Computed values

compound	space group	case	theory	remark	result
TaVP2	C2	+0.5% biaxial strain in the (001) plane	r2SCAN	-	E(ε) − E(0) 0.940 meV per atom; average in-plane stress (σ<sub>xx</sub> + σ<sub>yy</sub>)/2 (tensile > 0) 2.162 GPa
Zn2GeSiN4	P21	-3% uniaxial strain along [100]	PBE	-	E(ε) − E(0) 8.789 meV per atom; σ (uniaxial, tension positive) -8.226 GPa
CuGaSSe	Cc, no. 9	+2.4% (100) biaxial strain	RPBE	-	E(ε) − E(0) 8.659 meV per atom; average in-plane stress (σ<sub>xx</sub> + σ<sub>yy</sub>)/2 (tensile > 0) 2.470 GPa
WMo3O12	Pm	+2.4% biaxial strain in the (001) plane	rVV10	-	E(ε) − E(0) 9.972 meV per atom; average in-plane stress (σ<sub>xx</sub> + σ<sub>yy</sub>)/2 (tensile > 0) 4.876 GPa
RuNiCu2	Cm	-1% biaxial strain in the (100) plane	PET-OMat-S (machine-learned potential)	-	E(ε) − E(0) 2.792 meV per atom; average in-plane stress (σ<sub>xx</sub> + σ<sub>yy</sub>)/2 (tensile > 0) -3.771 GPa
SnGeO4	P2/c	-1.2% biaxial strain in the (100) plane	PET-OMAD-S (machine-learned potential)	-	E(ε) − E(0) 2.970 meV per atom; average in-plane stress (σ<sub>xx</sub> + σ<sub>yy</sub>)/2 (tensile > 0) -3.778 GPa
YScInN3	P3m1	+1.6% biaxial strain in the (10-10) plane	PET-OMat-S (machine-learned potential)	-	E(ε) − E(0) 6.483 meV per atom; average in-plane stress (σ<sub>xx</sub> + σ<sub>yy</sub>)/2 (tensile > 0) 4.839 GPa
NbVO<sub>5</sub>	Cm, no. 8	[010], [100] shear strain component = +4.5%	PBE	-	E(ε) − E(0) 2.298 meV per atom; stress in shear 1.217 GPa
TaMo	Cmmm	+2.25% biaxial strain in the (100) plane	EAM (force field)	-	E(ε) − E(0) 16.93 meV per atom; average in-plane stress (σ<sub>xx</sub> + σ<sub>yy</sub>)/2 (tensile > 0) 7.141 GPa
HfMoN<sub>2</sub>	P-6m2, no. 187	-4.5% (0001) biaxial strain	PET-OMAD-S (machine-learned potential)	-	E(ε) − E(0) 98.33 meV per atom; average in-plane stress (σ<sub>xx</sub> + σ<sub>yy</sub>)/2 (tensile > 0) -31.72 GPa
Ge<sub>3</sub>Si	R3m, no. 160	-2.25% biaxial strain parallel to (0001), zero out-of-plane strain	PBEsol	-	E(ε) − E(0) 14.74 meV per atom; average in-plane stress (σ<sub>xx</sub> + σ<sub>yy</sub>)/2 (tensile > 0) -4.879 GPa
HfGe<sub>2</sub>Si<sub>3</sub>N<sub>8</sub>	Cm, no. 8	uniaxial strain ε = +2.4% along [001]	PET-OMat-S (machine-learned potential)	-	E(ε) − E(0) 6.373 meV per atom; σ (uniaxial, tension positive) 8.166 GPa
Cd<sub>8</sub>Se<sub>3</sub>Te<sub>5</sub>	Pm, no. 6	uniaxial strain ε = -3.6% along [010]	MACE-MPA-0+D3(BJ) (machine-learned potential)	-	E(ε) − E(0) 4.706 meV per atom; σ (uniaxial, tension positive) -1.285 GPa
Ti<sub>2</sub>NbVN<sub>4</sub>	R3m, no. 160	-3% (10-10) biaxial strain	GFN1-xTB (tight binding)	doubtful: it relaxed to a cell whose proportions differ from the given one's by over 8%	E(ε) − E(0) 15.85 meV per atom; average in-plane stress (σ<sub>xx</sub> + σ<sub>yy</sub>)/2 (tensile > 0) -11.93 GPa
cubic Ca<sub>3</sub>PCl<sub>3</sub>	-	[110], [001] shear strain component = +1.2%	PET-OMAD-S+D3(BJ) (machine-learned potential)	-	E(ε) − E(0) 0.242 meV per atom; stress in shear 0.267 GPa
MnFe<sub>4</sub>Pd<sub>2</sub>Ni<sub>3</sub>	P4mm, no. 99	uniaxial strain ε = +0.75% along [100]	PET-OMat-S (machine-learned potential)	-	E(ε) − E(0) 0.481 meV per atom; σ (uniaxial, tension positive) 1.654 GPa
AuCu3Sn4	P2/m	+1.6% biaxial strain in the (001) plane	SevenNet-0 (machine-learned potential)	-	E(ε) − E(0) 2.432 meV per atom; average in-plane stress (σ<sub>xx</sub> + σ<sub>yy</sub>)/2 (tensile > 0) 1.110 GPa
cubic SrTiO3	Pm-3m	+1% biaxial strain in the (001) plane	PBEsol	-	E(ε) − E(0) 2.551 meV per atom; average in-plane stress (σ<sub>xx</sub> + σ<sub>yy</sub>)/2 (tensile > 0) 3.699 GPa
YSc<sub>2</sub>In<sub>2</sub>N<sub>5</sub>	R-3m, no. 166	-1.5% (0001) biaxial strain	PBE	-	E(ε) − E(0) 7.522 meV per atom; average in-plane stress (σ<sub>xx</sub> + σ<sub>yy</sub>)/2 (tensile > 0) -6.321 GPa
Hf2ZrTaO8	Amm2	-3% uniaxial strain along [010]	PET-OMat-S (machine-learned potential)	-	E(ε) − E(0) 7.025 meV per atom; σ (uniaxial, tension positive) -6.798 GPa
InTe	P63/mmc	+0.8% uniaxial strain along [11-20]	PBE+D3(BJ)	-	E(ε) − E(0) 0.304 meV per atom; σ (uniaxial, tension positive) 0.344 GPa
Mg3ZnS2Se2	I4/mmm	+0.75% uniaxial strain along [100]	MACE-MPA-0 (machine-learned potential)	-	E(ε) − E(0) 0.347 meV per atom; σ (uniaxial, tension positive) 0.770 GPa
Sb<sub>2</sub>SeTe<sub>2</sub>	-	two-dimensional structure, uniaxial strain ε<sub>xx</sub> = -1%, x ∥ shortest lattice vector	PBEsol	-	E(ε) − E(0) 0.569 meV per atom; σ<sub>2D</sub> (uniaxial, tensile positive) -0.591 N/m
PdNi2	C2/c	-0.8% biaxial strain in the (010) plane	PET-OMat-S (machine-learned potential)	-	E(ε) − E(0) 1.652 meV per atom; average in-plane stress (σ<sub>xx</sub> + σ<sub>yy</sub>)/2 (tensile > 0) -2.671 GPa
Cs<sub>2</sub>PdF<sub>6</sub>	Fm-3m, no. 225	+2% [111] uniaxial strain, lateral dimensions fixed	WC	-	E(ε) − E(0) 0.724 meV per atom; σ (uniaxial, tension positive) 0.553 GPa
GeSi<sub>5</sub>N<sub>8</sub>	I-4, no. 82	+4.5% biaxial strain parallel to (100), zero out-of-plane strain	r2SCAN	-	E(ε) − E(0) 68.03 meV per atom; average in-plane stress (σ<sub>xx</sub> + σ<sub>yy</sub>)/2 (tensile > 0) 22.69 GPa
GaAl3As4	Amm2	+1.2% biaxial strain in the (100) plane	GFN1-xTB (tight binding)	-	E(ε) − E(0) 2.314 meV per atom; average in-plane stress (σ<sub>xx</sub> + σ<sub>yy</sub>)/2 (tensile > 0) 1.386 GPa
layered hexagonal scandium nitride	-	uniaxial strain ε = -1% along [0001]	revPBE+D3(BJ)-ATM	-	E(ε) − E(0) 1.436 meV per atom; σ (uniaxial, tension positive) -3.561 GPa
In<sub>2</sub>O<sub>3</sub> (indium oxide)	C2/m, no. 12	+1% (100) biaxial strain	PET-OMAD-S+D3(BJ) (machine-learned potential)	-	E(ε) − E(0) 1.966 meV per atom; average in-plane stress (σ<sub>xx</sub> + σ<sub>yy</sub>)/2 (tensile > 0) 2.392 GPa
W<sub>4</sub>S<sub>5</sub>Se<sub>3</sub>	P3m1, no. 156	-3% (0001) biaxial strain	MACE-MPA-0+D3(BJ) (machine-learned potential)	-	E(ε) − E(0) 29.26 meV per atom; average in-plane stress (σ<sub>xx</sub> + σ<sub>yy</sub>)/2 (tensile > 0) -9.051 GPa
wurtzite indium arsenide	-	-3% (0001) biaxial strain	GFN1-xTB (tight binding)	-	E(ε) − E(0) 13.58 meV per atom; average in-plane stress (σ<sub>xx</sub> + σ<sub>yy</sub>)/2 (tensile > 0) -2.611 GPa
Cd<sub>2</sub>SSe	P3m1, no. 156	-3% (0001) biaxial strain	MACE-MPA-0 (machine-learned potential)	-	E(ε) − E(0) 12.53 meV per atom; average in-plane stress (σ<sub>xx</sub> + σ<sub>yy</sub>)/2 (tensile > 0) -2.431 GPa